{"compound": "δ-AuSn", "space_group": "P63/mmc", "system": "(10-10) surface, 11.3 Å film", "method": "SevenNet-l3i5 (machine-learned potential)", "surface energy σ [J/m²]": 0.33}
{"compound": "CaLa2S4", "space_group": "I-42d", "system": "Y substituting for Ca, 1 in 4", "method": "DFT-LDA", "remark": "doubtful", "substitution energy E_sub [eV]": 0.25}
{"compound": "In5As4Sb", "space_group": "I-4m2", "system": "(100) surface, 8.8 Å film", "method": "DFT-LDA", "ionization potential [eV]": 4.86}
{"compound": "ordered WS1.5Se0.5", "space_group": "Cm", "system": "two-dimensional (2D) nanosheet, thickness of 2 layers", "method": "DFT (PBE)", "remark": "doubtful", "ionization potential [eV]": 5.07}